Calculated properties

formula	symmetry	method	vacuum work function [eV]
Ba2Y2Sc6Zn2In2O3(001) slab	I4/mmm	r²SCAN	1.8